Simulation summary

Formula  Theory  Remark  Thermodynamic threshold (T = 0 K) [eV]
gas-phase ion-pair formation e⁻ + WCl5(NEt2) → WCl5⁻ + NEt2⁺ (rearranged) + e⁻  ωB97M-V//ωB97X-D3(BJ)  not checked against measurements; far from the other functionals  3.43
gas-phase dissociative electron attachment e⁻ + AsMe2(NEt2) → AsMe(NEt2) + CH3⁻  ωB97M-V//ωB97X-D3(BJ)  not checked against measurements  2.53